Simulation summary

Compound  Symmetry  Functional  Formation energy from the elements [eV/atom]
La3Ga5SnO14  P321  DFT (r2SCAN)  -2.65
CaAl₂ThO₆ (calcium aluminum thorium oxide)  No. 26  DFT (r2SCAN)  -3.55